Simulation summary

We ran HSE06 ΔSCF on r2SCAN+rVV10 geometries on a Fe atom (bonded to 10 C) of gaseous bis(cyclopentadienyl)iron (FeCp2) (isolated molecule) (remark: its calibration, in a metal, may not carry over; less sure for a transition metal in a compound) and found that its core-level Fe 2p3/2 binding energy (from the vacuum level, calibrated to one measured line) is 713.65 eV.